First-principles data

TaWS2Se2 (P3m1) / DFT-LDA (remark: doubtful: it includes the strain energy of another functional's geometry) / formation energy from the elements: -0.9 eV/atom
yttrium aluminum gallium nitride YAl4GaN6 (P3m1) / DFT-LDA / formation energy from the elements: -1.5 eV/atom
Ag2TaNbO6 (C2) / GGA-PBE / formation energy from the elements: -2.0 eV/atom
Mo2STe3 (P3m1) / DFT-LDA (remark: doubtful: it includes the strain energy of another functional's geometry) / formation energy from the elements: -0.4 eV/atom
PbSi5C2Ge4 (Pm) / GGA-PBEsol / formation energy from the elements: 0.3 eV/atom
intermetallic Co2PtPdNi4 (Pmmm) / GGA-PBEsol / formation energy from the elements: 0.0 eV/atom
Al3PAs2 (P3m1) / r²SCAN / formation energy from the elements: -0.7 eV/atom
niobium diarsenide (I4/mmm) / PET-MAD-S 1.6 (machine-learned potential) / formation energy from the elements: -0.4 eV/atom
tungsten molybdenum sulfide WMo3S8 (Imm2) / r²SCAN+D3(BJ) / formation energy from the elements: -1.0 eV/atom
Ba2AuGaH8 (P4mm) / PBE+D3(BJ) / formation energy from the elements: -0.1 eV/atom
GeTaCSn (P3m1) / PET-OMat-S (machine-learned potential) / formation energy from the elements: 0.6 eV/atom
Cu2HgSiTe4 (Aem2) / WC (remark: doubtful: it includes the strain energy of another functional's geometry) / formation energy from the elements: 0.0 eV/atom
tungsten molybdenum rhenium sulfide WMo2ReS8 (Cm) / PBE+D3(BJ) / formation energy from the elements: -0.8 eV/atom
intermetallic FeRu (Fd-3m) / GGA-PBEsol (remark: not the ground state) / formation energy from the elements: 0.2 eV/atom
W2RuIrO8 (Cmm2) / PW91 / formation energy from the elements: -1.7 eV/atom
vanadium tungsten silicide VWSi4 (C2/m) / PET-MAD-S 1.6 (machine-learned potential) / formation energy from the elements: -0.4 eV/atom